DFT results

Calculations on rhombohedral LuSc(BO3)2 in R-3 with GGA-PBE yield a net moment of 0.00 μB/atom.
Calculations on Ni12Si5 in I4/m with r²SCAN yield a volume of 11.0 Å³/atom.